Computed values

Within LDA+U, Co₄Lu₂GdLaSi₄ in Imm2, #44 (remark: doubtful: it includes the strain energy of another functional's geometry) is found to have a ΔE_mix vs. Imma LaLuCo₂Si₂ and Imma GdLuCo₂Si₂ of 6.661 meV/atom.